PBEsol predicts that orthorhombic Au3LaSr (Cmcm) has a volume per atom of 25.8 Å³/atom.
HSE06 gives monoclinic CdS3SeZn3 (Cm) a calculated bandgap of 2.62 eV.
mBEEF gives the (100) face of orthorhombic cadmium diarsenide (Pna2_1) (t_film = 10.3 Å) (remark: doubtful: it includes the strain energy of another functional's geometry) a surface energy σ of 0.29 J m-2.
HSE12s predicts that a neutral vacancy on the gold sublattice (14-fold site) in triclinic Au10SrZn2 (P-1) (simulation box of 26 atoms) has a D(E) averaged from about 0.4 eV below to about 0.4 eV above E_F of 0.246 states/eV per atom.
PBEsol+SOC predicts that tetragonal FeNi5Pd2 (I4/mmm) has a total magnetic moment per atom of 0.79 μ_B/atom.
LDA gives a bismuth-on-selenium substitution (site 2 of 2) in monoclinic Cd5S8Se2Zn5 (Cm) (on 1 of 4 sublattice sites) a calculated energy of the lowest unoccupied state relative to the highest occupied state of 0.000 eV.
HSE06 predicts that rhombohedral ordered Mg0.8Cd0.2Te (R3m) has a calculated largest gap near E_F of 2.534 eV and a calculated energy of the lowest unoccupied state relative to the highest occupied state of 2.534 eV.
r2SCAN gives a neutral Sr vacancy in SrRhGe3 (I4mm) (25-atom cell, from the pure elements) a formation enthalpy of 3.94 eV.
r2SCAN predicts that a neutral vacancy on the silver sublattice (site 4 of 5) in orthorhombic Ag7Au5 (Pmm2) (in the silver-rich limit, using a cell of 36 atoms) has a formation enthalpy of 0.83 eV.
LDA predicts that the (11-20) face of trigonal C2Ga2Mo3Ti (P3m1) (t_film = 6.1 Å) has a workfunction of 4.13 eV.
HSE06 predicts that a neutral vacancy on the barium sublattice in cubic Ba4Sb3 (I-43d) (simulation box of 28 atoms) has a D(E) averaged from about 0.4 eV below to about 0.4 eV above E_F of 0.863 states/eV per atom.
BEEF-vdW gives a barium-on-strontium substitution in tetragonal AgLa2Sr (P4mm) (on 1 of 8 sublattice sites) a D(E) averaged from about 0.4 eV below to about 0.4 eV above E_F of 1.305 states/eV per atom.
TM gives a (110) slab of Cu2HfIn (around 9 angstroms thick, outermost copper swapped out for gold) a D(E) averaged from about 0.2 eV below to about 0.2 eV above E_F of 0.580 states/eV per atom.
vdW-DF3-opt2 predicts that Sc2HfIr2 (P-3m1) (remark: doubtful: it includes the strain energy of another functional's geometry) has a ΔE_f of -0.87 eV/atom.
AM05 predicts that a molybdenum-on-vanadium substitution in trigonal NbPV (P31m) (on 1 of 9 sublattice sites) (remark: doubtful: it includes the strain energy of another functional's geometry) has an energy of substitution of 0.53 eV.
LDA gives a neutral vacancy on the phosphorus sublattice (site 2 of 3) in monoclinic Ga2In5P3Sb4 (Cm) (simulation box of 42 atoms) a calculated energy of the lowest unoccupied state relative to the highest occupied state of 0.000 eV.
r²SCAN+SOC predicts that a platinum-on-rhodium substitution in cubic MgRhScZn (F-43m) (on 1 of 8 sublattice sites) has an energy of substitution of -0.92 eV.
mBEEF gives monoclinic As2C2Nb3Ti3 (Cm) (remark: doubtful: it includes the strain energy of another functional's geometry) a mixing enthalpy with respect to Cmcm Nb3CAs and Cmcm Ti3CAs of -12.21 meV atom⁻¹.
N12 gives a sheet of Ga6Te4SeS (Cm) (2 layers) (remark: doubtful) a VBM depth below vacuum of 5.05 eV.
WC predicts that the (001) face of cubic cadmium hexafluorozirconate (Fm-3m) (t_film = 12.7 Å) has a VBM depth below vacuum of 9.47 eV.
rev-vdW-DF2 predicts that a neutral vacancy on the carbon sublattice in rhombohedral C2Zr3 (R-3m) (in the carbon-rich limit, using a cell of 35 atoms) (remark: doubtful: it includes the strain energy of another functional's geometry) has a formation enthalpy of 2.63 eV.
PET-OMat-S (machine-learned potential) predicts that the (100) face of tetragonal Ge2MnNiSr (I-4m2) (t_film = 4.1 Å) has a surface energy σ of 0.96 J m-2.
PBEsol predicts that a magnesium-on-silicon substitution in AlB2-type yttrium disilicide (on 1 of 16 sublattice sites) has a D(E) averaged from about 0.4 eV below to about 0.4 eV above E_F of 0.468 states/eV per atom.
vdW-DF3-opt1 predicts that the (10-11) face of rhombohedral Cu2Ni2Ru (R-3m) (t_film = 8.8 Å) has a D(E) averaged from about 0.2 eV below to about 0.2 eV above E_F of 1.181 states/eV per atom.